Computed values

Q: What does r²SCAN give for InPt₅Ge in P4/mmm, No. 123?
A: The electrical resistivity at 300 K is 16.2 μΩ-cm.